We ran PBEsol ΔSCF on r2SCAN+rVV10 geometries on a surface Ir atom (bonded to 9 Ir, and to C of the adsorbate; 1.1 Å below the adsorbate-free surface's top heavy atom) beside intact adsorbed CoCp(CO)2 on O-covered Ir(111) (0.25 ML, fcc sites, 2×2) (adsorbate coverage of 0.98 per nm²) (remark: its lab check passed, but had no case like this; at best metastable, as a reacted form is lower; a bond of the surface opens) and found that its core-level Ir 4f7/2 binding-energy shift (relative to the substrate's own line) is 0.12 eV.